Calculated properties

- Zn4SeS3 (space group P-43m), interstitial Cl, an ordered alloy: r2SCAN dNN(Cl–Zn) at q = -1 2.35 Å